We ran MS-PBEl on Nb2TiMo [No. 216] and found that its density of states within about 0.2 eV of the Fermi level is 1.497 states/eV per atom and its mean Fermi velocity is 4.451 10⁵ m/s.
We ran r2SCAN meta-GGA on BaZnCuSi [No. 160] and found that its calculated band gap is 0.00 eV.
When ScAlN2 [No. 166] (+1% biaxial strain in the (0001) plane) is calculated with PBEsol on HSE06 bands with spin–orbit coupling (remark: doubtful), the hole mobility at 300 K (mean over directions) is 349.1 cm²/(V s), the hole mobility at 300 K (in the strained plane, on average) is 211.2 cm²/(V s) and the hole mobility at 300 K (normal to the strained plane) is 624.8 cm²/(V s).
We ran SevenNet-0 (machine-learned potential) on CaAgSi3 [No. 107] (remark: doubtful: it relaxed to a cell whose proportions differ from the given one's by over 8%) and found that its volume is 18.9 Å³ per atom.
When CaSnS3 [R-3c] is calculated with DFT (PBEsol), the formation energy is -0.97 eV per atom.
When CaSc2Te3 [No. 164] is calculated with r2SCAN+rVV10, the density of states within about 0.2 eV of the Fermi level is 0.447 states/eV per atom.
When AgHg2InTe4 [No. 121] is calculated with PET-MAD-S 1.6 (machine-learned potential), the shear modulus (Hill average) is 9.05 GPa, the Young's modulus (Hill average) is 25.24 GPa, the elastic constant C11 is 45.76 GPa, the elastic constant C12 is 37.69 GPa, the elastic constant C13 is 36.90 GPa and the elastic constant C33 is 46.02 GPa.
When Cd2Zn2STe2Se [No. 6] is calculated with BEEF-vdW (remark: doubtful: the gap is so narrow that the bands may be crossed or inverted), the calculated smallest direct gap is 0.139 eV.
When Ti3O [No. 167] (on the lattice of Zr3O) is calculated with r2SCAN+SOC, the density of states within about 0.2 eV of the Fermi level is 0.765 states/eV per atom.
When Y3Cu2Ag [P4/mmm] is calculated with DFT (PBEsol), the formation energy is -0.26 eV per atom.
We ran SevenNet-0 (machine-learned potential) on Mo5PtAl2 [No. 115] and found that its volume is 15.4 Å³ per atom.
When InGa3AsSb3 [No. 8] is calculated with DFT (PBEsol) (remark: without LO-TO splitting), the highest zone-center phonon frequency is 177 cm⁻¹.
When ZrNBr [No. 129] (on the lattice of ThNBr) is calculated with MGGAC, the calculated smallest direct gap is 1.734 eV.
When C49 TiSi2 [Cmcm] (-2% biaxial strain in the (100) plane) is calculated with OFR2, the density of states within about 0.2 eV of the Fermi level is 0.261 states/eV per atom, the energy relative to the unstrained cell is 9.761 meV/atom and the mean in-plane stress, positive in tension is -5.532 GPa.
We ran B1WC on AlPS2Se2 [No. 1] and found that its calculated smallest direct gap is 3.204 eV.
When Pd4Ag [C2/m] is calculated with r2SCAN meta-GGA, the lattice constant a is 4.834 Å, the lattice constant b is 13.96 Å, the lattice constant c is 2.781 Å, the density is 11.54 g/cm³, the mean distance to the nearest neighbour is 2.753 Å and the mean distance from Pd to its 12 nearest neighbours is 2.787 Å.
When KBiTeSe [No. 160] is calculated with PET-MAD-S 1.6 (machine-learned potential), the volume is 33.9 Å³ per atom.
When HfNb2Mo [No. 71] is calculated with vdW-DF3-opt1, the volume is 17.8 Å³ per atom.
We ran HSEsol on Zn5Se3Te2 [No. 12] (on the lattice of Sn5Se3Te2) and found that its calculated band gap is 1.19 eV.
We ran HSE06 hybrid DFT on Mg3Zn2SeTe4 [No. 160] and found that its calculated smallest direct gap is 1.662 eV and its hole mass (harmonic mean over directions) is 0.394 m_e.
When BAl3Sb4 [No. 160] is calculated with r2SCAN meta-GGA, the volume is 26.7 Å³ per atom.
We ran AM05 on In6AlN7 [No. 119] (remark: doubtful: it includes the strain energy of another functional's geometry) and found that its formation energy is -0.22 eV per atom.
When Bi2OSe2 [No. 12] is calculated with DFT-LDA, the volume is 24.3 Å³ per atom.
We ran WC+SOC on WZnAl2 [I-4m2] and found that its density of states within about 0.2 eV of the Fermi level is 0.135 states/eV per atom.
We ran r2SCAN+rVV10 on 2H-VSe2 [P63/mmc] and found that its lattice constant a is 3.333 Å, its lattice constant c is 12.86 Å, its density is 5.608 g/cm³ and its mean distance to the nearest neighbour is 2.492 Å.
We ran DFT (PBEsol) on Au3SF2 [No. 71] and found that its density is 10.89 g/cm³, its mean distance to the nearest neighbour is 2.248 Å and its mean distance from Au to its 2 nearest neighbours is 2.248 Å.
We ran r2SCAN meta-GGA on RbHgAuS2 [No. 67] and found that its formation energy is -0.63 eV per atom.
We ran r2SCAN meta-GGA on SrCaW2O8 [No. 82] (remark: without LO-TO splitting) and found that its highest zone-center phonon frequency is 932 cm⁻¹.
We ran MACE-MPA-0 (machine-learned potential) on CsAuTe [No. 63] and found that its formation energy is -0.72 eV per atom.
We ran DFT (PBEsol) on HfTaZn [No. 69] and found that its calculated band gap is 0.00 eV.
We ran HSE12s+SOC on CoNiCuSn2 [No. 156] (on the lattice of CoNiCuAl2) (remark: doubtful: the cells may differ in a second way, such as a distortion that only some of them made, so their differences needn't come from the stated change) and found that its density of states within about 0.2 eV of the Fermi level is 0.333 states/eV per atom.
When Ga5AlAs4N2 [No. 156] is calculated with HLE17, the density of states within about 0.4 eV of the Fermi level is 0.081 states/eV per atom.